DFT-r2SCAN run on CuGa2Sc3 (space group P-3m1) finished: London penetration depth without defects in r2SCAN, with any correction for spin-orbit coupling = 86 nm, coherence length without defects in r2SCAN, with any correction for spin-orbit coupling = 3025 nm, product of λ and the phonons' mean square energy in r2SCAN, with any correction for spin-orbit coupling = 92 meV², logarithmic mean energy of the phonons that couple in r2SCAN, with any correction for spin-orbit coupling = 9.8 meV
DFT-r2SCAN run on Ba4O3 (space group R-3m) finished: London penetration depth without defects in r2SCAN, with any correction for spin-orbit coupling = 97 nm, coherence length without defects in r2SCAN, with any correction for spin-orbit coupling = 3382 nm, product of λ and the phonons' mean square energy = 129 meV², logarithmic mean energy of the phonons that couple in r2SCAN, with any correction for spin-orbit coupling = 11.2 meV
DFT-r2SCAN run on S3Sc4 (space group Cmmm) finished: London penetration depth without defects in r2SCAN, with any correction for spin-orbit coupling = 79 nm, coherence length without defects in r2SCAN, with any correction for spin-orbit coupling = 2585 nm, product of λ and the phonons' mean square energy in r2SCAN, with any correction for spin-orbit coupling = 220 meV², logarithmic mean energy of the phonons that couple in r2SCAN, with any correction for spin-orbit coupling = 20.9 meV, thermodynamic critical field at 0 K = 1 mT
DFT-r2SCAN run on Ru2Si (space group Pnma) finished: London penetration depth without defects in r2SCAN, with any correction for spin-orbit coupling = 65 nm, coherence length without defects in r2SCAN, with any correction for spin-orbit coupling = 350 nm, product of λ and the phonons' mean square energy in r2SCAN, with any correction for spin-orbit coupling = 245 meV², logarithmic mean energy of the phonons that couple in r2SCAN, with any correction for spin-orbit coupling = 19.4 meV
DFT-r2SCAN run on BaMg2 (space group P63/mmc) finished: London penetration depth without defects in r2SCAN, with any correction for spin-orbit coupling = 78 nm, coherence length without defects in r2SCAN, with any correction for spin-orbit coupling = 1865 nm, product of λ and the phonons' mean square energy in r2SCAN, with any correction for spin-orbit coupling = 73 meV², logarithmic mean energy of the phonons that couple = 9.9 meV
DFT-r2SCAN run on AsSc4Se3 (space group I4/mmm) finished: London penetration depth without defects in r2SCAN, with any correction for spin-orbit coupling = 50 nm, coherence length without defects in r2SCAN, with any correction for spin-orbit coupling = 2865 nm, product of λ and the phonons' mean square energy in r2SCAN, with any correction for spin-orbit coupling = 149 meV², logarithmic mean energy of the phonons that couple = 18.0 meV
DFT-r2SCAN run on Ca3Li5Zn2 (space group P4/mbm) finished: London penetration depth without defects in r2SCAN, with any correction for spin-orbit coupling = 60 nm, coherence length without defects in r2SCAN, with any correction for spin-orbit coupling = 2453 nm, product of λ and the phonons' mean square energy in r2SCAN, with any correction for spin-orbit coupling = 153 meV², logarithmic mean energy of the phonons that couple = 12.2 meV
DFT-r2SCAN run on SrCu3Si2 (space group C2/m) finished: London penetration depth without defects in r2SCAN, with any correction for spin-orbit coupling = 52 nm, coherence length without defects in r2SCAN, with any correction for spin-orbit coupling = 668 nm, product of λ and the phonons' mean square energy = 235.5 meV², logarithmic mean energy of the phonons that couple in r2SCAN, with any correction for spin-orbit coupling = 15.9 meV
DFT-r2SCAN run on Ca2Zn2Si3 (space group Cmcm) finished: London penetration depth without defects in r2SCAN, with any correction for spin-orbit coupling = 100 nm, coherence length without defects in r2SCAN, with any correction for spin-orbit coupling = 1052 nm, product of λ and the phonons' mean square energy in r2SCAN, with any correction for spin-orbit coupling = 173 meV², logarithmic mean energy of the phonons that couple in r2SCAN, with any correction for spin-orbit coupling = 15.0 meV, thermodynamic critical field at 0 K = 2 mT
DFT-r2SCAN run on ScNiGe (space group Pnma) finished: London penetration depth without defects in r2SCAN, with any correction for spin-orbit coupling = 65 nm, coherence length without defects in r2SCAN, with any correction for spin-orbit coupling = 2696 nm, product of λ and the phonons' mean square energy in r2SCAN, with any correction for spin-orbit coupling = 143 meV², logarithmic mean energy of the phonons that couple in r2SCAN, with any correction for spin-orbit coupling = 17.1 meV
DFT-r2SCAN run on Ge3Nb2Ti3 (space group P63/mcm) finished: London penetration depth without defects in r2SCAN, with any correction for spin-orbit coupling = 89 nm, coherence length without defects = 488 nm, product of λ and the phonons' mean square energy in r2SCAN, with any correction for spin-orbit coupling = 187 meV², logarithmic mean energy of the phonons that couple in r2SCAN, with any correction for spin-orbit coupling = 17.5 meV
DFT-r2SCAN run on Ca3In4La (space group R-3m) finished: London penetration depth without defects in r2SCAN, with any correction for spin-orbit coupling = 56 nm, coherence length without defects in r2SCAN, with any correction for spin-orbit coupling = 823 nm, product of λ and the phonons' mean square energy in r2SCAN, with any correction for spin-orbit coupling = 55 meV², logarithmic mean energy of the phonons that couple in r2SCAN, with any correction for spin-orbit coupling = 7.5 meV